Computed values

amorphous SiO2 with 4.1 F atoms/nm², surface O atom (bonded to 2 Si, and to Hf of the adsorbate; 0.5 Å below the adsorbate-free surface's top heavy atom) beside intact adsorbed HfCp(NMe2)3, coverage 0.69 per nm² / r2SCAN on r2SCAN+rVV10 geometries (remark: one small patch, and a learned potential made the glass; the surface is metastable, as it has a lower form) / Bader charge of O (ground state): -1.59 e / Bader charge of O (with the core hole, counting its charge): -0.93 e
a-HfO2 (6.7 OH/nm²), surface O atom (bonded to H and Hf, and to Hf of the adsorbate; donating an H bond to O; 1.4 Å below the adsorbate-free surface's top heavy atom) beside the adsorbed product of the step O-H* + O-HfCl3* → (O)2HfCl2* + HCl (earlier: HfCl4 binds at O-H and loses Cl as HCl), coverage 0.84 per nm² / r2SCAN on r2SCAN+rVV10 geometries (remark: one small patch, and a learned potential made the glass; the product may have lower forms) / Bader charge of O (ground state): -1.33 e / Bader charge of O (with the core hole, counting its charge): -0.85 e
bare β-Ga2O3(010), surface O atom (bonded to 2 Ga, and to Al of the adsorbate; level with the adsorbate-free surface's top heavy atom) beside reacted AlEt3 (split into C4H10Al (on Ga and O) and C2H5 (on Ga)), coverage 0.73 per nm² / r2SCAN on r2SCAN+rVV10 geometries (remark: the surface is metastable, as it has a lower form; other products may be lower) / Bader charge of O (ground state): -1.44 e / Bader charge of O (with the core hole, counting its charge): -0.86 e
cubic Y2O3 (space group Ia-3), Si on Y's site next to Zr on Y's site, charge 0, on the Y site with 6 O at 2.25 to 2.33 Å / r²SCAN / Bader charge of O (one atom 4.7 Å from the defect's centre): -1.46 e / Bader charge of Y (one atom 4.8 Å from the defect's centre): 2.17 e / Bader charge of O (one atom 4.9 Å from the defect's centre): -1.45 e
hydroxylated monoclinic ZrO2(-111), with 4.5 bridging OH per nm², surface O atom (bonded to 3 Zr, and to B of the adsorbate; 0.9 Å below the adsorbate-free surface's top heavy atom) beside intact adsorbed BF3, coverage 0.75 per nm² / r2SCAN on r2SCAN+rVV10 geometries (remark: a bond of the surface opens) / Bader charge of O (ground state): -1.50 e / Bader charge of O (with the core hole, counting its charge): -0.89 e
α-alumina (space group R-3c, no. 167), Ga_Al–Si_Al, charge +1, atom: O with 1 Si at 1.75 Å, 2 Al at 1.90 to 2.00 Å and 1 Ga at 2.18 Å, 1.8 Å from the defect / r²SCAN / Bader charge of O (ground state): -1.62 e / change in the Bader charge of O (from the perfect crystal): 0.06 e
(100) surface of Si0.5Ge0.5 with each dimer capped by OH at silicon and H at germanium, the groups alternating sides along the row, O atom (in O3Ru; bonded to Ru) of reacted RuO4 (split into O2Ru (on Ge and Si), O (on Si) and O (on Ge and Si)), coverage 0.82 per nm² / r2SCAN on r2SCAN+rVV10 geometries (remark: one random arrangement of the alloy; other products may be lower) / Bader charge of O (ground state): -0.65 e
hydroxylated hexagonal La2O3(0001), with 10.0 OH per nm², surface O atom (bonded to H and 2 La, and to Hf of the adsorbate; level with the adsorbate-free surface's top heavy atom) beside the adsorbed product of the step O-Hf(NMe2)3* + H2O → O-Hf(NMe2)2(OH)* + HNMe2 (earlier: Hf(NMe2)4 binds at O-H and loses NMe2 as HNMe2), coverage 0.83 per nm² / r2SCAN on r2SCAN+rVV10 geometries (remark: one of several forms of this termination; the surface is metastable, as it has a lower form; the product may have lower forms) / Bader charge of O (ground state): -1.37 e
hydroxylated wurtzite ZnO(0001) surface with 5.6 OH per nm² in bridge sites, surface O atom (bonded to H and Zn; accepting an H bond from O; 0.2 Å above the adsorbate-free surface's top heavy atom) beside the adsorbed product of the step O-H* + SnBr4 → O-SnBr3* + HBr, coverage 0.92 per nm² / r2SCAN on r2SCAN+rVV10 geometries (remark: the slab has an unscreened polarization field; the product may have lower forms) / Bader charge of O (ground state): -1.29 e / Bader charge of O (with the core hole, counting its charge): -0.81 e
rhombohedral perovskite lanthanum aluminate, point defect Sb_Al, charge +2, atom: O with 1 Al at 1.93 Å, 1 Sb at 1.95 Å and 4 La at 2.54 to 3.04 Å, 1.9 Å from the defect / r²SCAN / Bader charge of O (ground state): -1.44 e / change in the Bader charge of O (from the perfect crystal): 0.11 e
rutile GeO2 (space group P42/mnm), F on O's site next to Si on Ge's site, charge +1, atom: O with 1 Si at 1.70 Å and 2 Ge at 1.89 Å, 1.7 Å from the defect / r²SCAN / Bader charge of O (ground state): -1.43 e / change in the Bader charge of O (from the perfect crystal): -0.14 e
Cu2O (space group Pn-3m), Na on Cu's site next to a vacancy of Cu, charge -1, atom: O with 3 Cu at 1.82 to 1.83 Å and 1 Na at 2.26 Å, 1.7 Å from the defect / r²SCAN / Bader charge of O (ground state): -1.11 e / change in the Bader charge of O (from the perfect crystal): -0.01 e